Simulation summary

RPBE-D3//r2SCAN+rVV10 gives tetrahydrofuran adsorbed on α-cristobalite SiO2(101) with 4.9 single silanols per nm² (coverage 0.61 × 10¹⁴ cm⁻², molecular state) (remark: the same calculation in r2SCAN+rVV10 missed its lab check) an electronic adsorption energy ΔE_ads, exothermic negative of -0.73 eV.
r2SCAN+rVV10 gives NMe3 adsorbed on bare Si(100), with buckled dimers (p(2×2)) (coverage 0.85 × 10¹⁴ cm⁻², molecular state) (remark: this method missed its lab check) an electronic adsorption energy ΔE_ads, exothermic negative of -1.88 eV.